Calculated properties

| crystal | symmetry | functional | bulk modulus [GPa] |
|---|---|---|---|
| cubic disilver sulfide | Fd-3m | r²SCAN | 72 |
| Ti4Ge3 | I-43d | GGA-PBEsol | 138 |